Calculated properties

* BiSbTe3 (P2/m, No. 10), bromine-on-tellurium substitution (Br_Te), site 1e of an ordered alloy, neighbours 2×Sb and 4×Bi, ⟨d⟩ = 3.23 Å: hybrid DFT (HSE06) shortest Br–Bi bond length, q = +1 3.27 Å, distance of the Br atom from the lattice site, charge +1 0.00 Å
* inward diffusion of C at the Si-terminated C49-TiSi2(021) surface, axes a < c < b, 1.2 C atoms/nm², from its most stable site up to 2.37 Å deep to that 2.37 to 4.73 Å deep: BEEF-vdW on rescaled rev-vdW-DF2 geometries (remark: not checked against measurements; the real surface would probably be partly covered by its own adatoms; a lower route may have been missed; not the effective barrier, as the route passes a lower minimum that would trap the atom) ETS − EIS without zero-point energy 2.68 eV